{"formula": "ZnCoOS(11-20)", "sg": "P3m1", "case": "6.9 Å thick", "xc": "DFT-LDA", "density of states within about 0.2 eV of the Fermi energy [states/eV per atom]": 0.733, "DOS spin polarization near EF [%]": -86.21, "maximum local spin moment [μ_B]": 2.382}
{"formula": "SnVS2Se2", "sg": "Pm", "case": "sheet, number of layers: 1", "xc": "DFT-LDA", "density of states within about 0.2 eV of the Fermi energy [states/eV per atom]": 0.458, "DOS spin polarization near EF [%]": 41.35}
{"formula": "W3TaSi8(010)", "sg": "Cmmm", "case": "11.8 Å thick", "xc": "DFT (PBEsol)", "density of states within about 0.2 eV of the Fermi energy [states/eV per atom]": 0.436}
{"formula": "hexagonal close-packed Al(11-20)", "case": "21.5 Å thick", "xc": "DFT (PBE)", "density of states within about 0.2 eV of the Fermi energy [states/eV per atom]": 0.457}
{"formula": "Sn8CdAu(010)", "sg": "C222", "case": "5.9 Å thick", "xc": "DFT-LDA", "remark": "doubtful", "density of states within about 0.2 eV of the Fermi energy [states/eV per atom]": 0.674}
{"formula": "Cr3B4(100)", "sg": "Immm", "case": "7.3 Å thick", "xc": "DFT (PBE)", "remark": "doubtful", "density of states within about 0.2 eV of the Fermi energy [states/eV per atom]": 0.772}
{"formula": "Al4CuRu(11-20)", "sg": "R-3m", "case": "6.2 Å thick", "xc": "DFT (r2SCAN)", "density of states within about 0.2 eV of the Fermi energy [states/eV per atom]": 0.607}
{"formula": "L12 Ir3V", "xc": "DFT (PBE)", "density of states within about 0.2 eV of the Fermi energy [states/eV per atom]": 0.540, "average electron speed at the Fermi level [10⁵ m/s]": 4.784}
{"formula": "NbSSe", "sg": "R3m", "xc": "PBE+D3(BJ)", "density of states within about 0.2 eV of the Fermi energy [states/eV per atom]": 0.886, "average electron speed at the Fermi level [10⁵ m/s]": 2.316}
{"formula": "NbVN2", "sg": "P3m1", "case": "(11-20) surface, 9.2 Å film", "xc": "WC", "density of states within about 0.2 eV of the Fermi energy [states/eV per atom]": 0.715}
{"formula": "FeMn(110)", "sg": "P4/mmm", "case": "3.4 Å thick", "xc": "DFT (PBEsol)", "remark": "doubtful", "density of states within about 0.2 eV of the Fermi energy [states/eV per atom]": 2.095}
{"formula": "NiPdCoFe3(010)", "sg": "Amm2", "case": "7.3 Å thick", "xc": "AM05", "density of states within about 0.2 eV of the Fermi energy [states/eV per atom]": 1.046, "DOS spin polarization near EF [%]": -71.82, "maximum local spin moment [μ_B]": 2.983}
{"formula": "FeSe", "sg": "P4/nmm", "case": "sheet, 1 layer", "xc": "DFT (PBEsol)", "remark": "doubtful", "density of states within about 0.2 eV of the Fermi energy [states/eV per atom]": 0.721}
{"formula": "AlCrTiC(10-10)", "sg": "P-3m1", "case": "7.7 Å thick", "xc": "DFT (r2SCAN)", "remark": "doubtful", "density of states within about 0.2 eV of the Fermi energy [states/eV per atom]": 0.918}
{"formula": "B27 FeB(010)", "case": "8.8 Å thick", "xc": "DFT (PBEsol)", "density of states within about 0.2 eV of the Fermi energy [states/eV per atom]": 0.872, "DOS spin polarization near EF [%]": -56.50, "maximum local spin moment [μ_B]": 1.598}
{"formula": "Mo2TiSi6(001)", "sg": "C222", "case": "13.0 Å thick", "xc": "DFT (r2SCAN)", "density of states within about 0.2 eV of the Fermi energy [states/eV per atom]": 0.401}
{"formula": "AlY2Si2(100)", "sg": "Immm", "case": "6.1 Å thick", "xc": "DFT (r2SCAN)", "remark": "doubtful", "density of states within about 0.2 eV of the Fermi energy [states/eV per atom]": 0.609}
{"formula": "ordered Hf0.5Ti0.5GeSi", "sg": "F222", "xc": "DFT (PBEsol)", "density of states within about 0.2 eV of the Fermi energy [states/eV per atom]": 0.341}
{"formula": "CoSBr", "sg": "Pmmn", "case": "sheet, 2 monolayers", "xc": "DFT (PBE)", "density of states within about 0.2 eV of the Fermi energy [states/eV per atom]": 0.296}
{"formula": "WP", "case": "(100) film, roughly 11 Å in thickness, outermost P sites occupied by C", "xc": "DFT-LDA", "density of states within about 0.2 eV of the Fermi energy [states/eV per atom]": 0.382}
{"formula": "dhcp Co", "sg": "P63/mmc", "xc": "DFT (PBE)", "density of states within about 0.2 eV of the Fermi energy [states/eV per atom]": 0.917, "average electron speed at the Fermi level [10⁵ m/s]": 3.231, "DOS spin polarization near EF [%]": -66.05, "maximum local spin moment [μ_B]": 1.715, "expt.": "Co (phase not stated): ordered moment 1.71 μB (for Co, net of 3d and 4s parts, neutron diffraction)"}
{"formula": "CaCo2As2", "sg": "I4/mmm", "case": "(101) surface, 11.0 Å film", "xc": "DFT (r2SCAN)", "density of states within about 0.2 eV of the Fermi energy [states/eV per atom]": 0.639, "DOS spin polarization near EF [%]": -3.69, "maximum local spin moment [μ_B]": 0.964}
{"formula": "PtAl", "sg": "P4/mmm", "xc": "DFT-LDA", "density of states within about 0.2 eV of the Fermi energy [states/eV per atom]": 0.341, "average electron speed at the Fermi level [10⁵ m/s]": 9.114}
{"formula": "AgCuIn6", "sg": "C2/m", "case": "(110) surface, 3.9 Å film", "xc": "DFT (PBE)", "density of states within about 0.2 eV of the Fermi energy [states/eV per atom]": 0.495}
{"formula": "VZrC2(10-10)", "sg": "R-3m", "case": "3.6 Å thick", "xc": "DFT (r2SCAN)", "density of states within about 0.2 eV of the Fermi energy [states/eV per atom]": 0.342}
{"formula": "InNi2La2(100)", "sg": "P4/mbm", "case": "7.5 Å thick", "xc": "DFT (PBE)", "density of states within about 0.2 eV of the Fermi energy [states/eV per atom]": 0.696}
{"formula": "TiSi", "case": "(001) film, roughly 10 Å in thickness, outermost Si sites occupied by Al", "xc": "DFT (PBEsol)", "density of states within about 0.2 eV of the Fermi energy [states/eV per atom]": 0.783, "DOS spin polarization near EF [%]": -8.16, "maximum local spin moment [μ_B]": 0.454}
{"formula": "Ti2O3", "sg": "R-3c", "case": "(0001) surface, 6.9 Å film", "xc": "DFT (PBE)", "density of states within about 0.2 eV of the Fermi energy [states/eV per atom]": 1.187}
{"formula": "MoTaSe4", "sg": "Cm", "case": "sheet, 5 monolayers", "xc": "DFT (r2SCAN)", "density of states within about 0.2 eV of the Fermi energy [states/eV per atom]": 0.522}
{"formula": "TiVO4", "sg": "P-421m", "case": "(100) surface, 9.2 Å film", "xc": "DFT (PBE)", "remark": "doubtful", "density of states within about 0.2 eV of the Fermi energy [states/eV per atom]": 0.207, "DOS spin polarization near EF [%]": 99.31}
{"formula": "Sn2VS2Se4", "sg": "C2/m", "xc": "PBE+D3(BJ)", "density of states within about 0.2 eV of the Fermi energy [states/eV per atom]": 0.567, "DOS spin polarization near EF [%]": 60.95, "maximum local spin moment [μ_B]": 1.156}
{"formula": "GeSiC(11-20)", "sg": "P3m1", "case": "6.7 Å thick", "xc": "DFT (PBE)", "density of states within about 0.2 eV of the Fermi energy [states/eV per atom]": 0.264}